DFT results

Task: estimate the r2SCAN on HSE06 geometries result for Cu on Y's site in cubic Y2O3 (Ia-3) (charge +1, spin 1/2, on the Y site with 6 O at a mean 2.28 Å, about C1 symmetry, nucleus: Y with 6 O at 2.21 to 2.37 Å, 2.37 Å from the atom with the most spin) (remark: hardly checked against measurements for such a metal; the isotropic part lacks core polarization).
Answer: isotropic ⁸⁹Y hyperfine coupling a 5.27 MHz and axial ⁸⁹Y hyperfine coupling b (A∥ = a + 2b) 0.21 MHz